* rock-salt lithium chloride, (110) face, film thickness 7.2 Å: HSE06 calculated band gap 6.27 eV [observed: bulk LiCl (NaCl structure, Fm-3m): band gap 9.4 eV]